Calculated properties

The reaction O-[C3H9Si]* + Hf(NO3)4 → O-Hf(NO3)3* + [C3H9Si]NO3 at a full inhibitor layer of (dimethylamino)trimethylsilane (bound by SiMe3(NMe2) + H* → SiC3H9* + C2H7N; 2.8 per nm²), less one molecule per cell, on a-SiO$_2$ slab with 4.1 surface OH per nm² (cell footprint 1.45 nm², gas pressure set to 10 Pa) was studied in transition-state theory on rev-vdW-DF2//r2SCAN+rVV10 (remark: not checked against measurements; one patch of a glass that a learned potential made; the slab has a lower form; with estimated vibrations), where its log10 of the surface reaction rate constant relative to the adsorbed state, k in s⁻¹, T = 250 °C equals -6.8.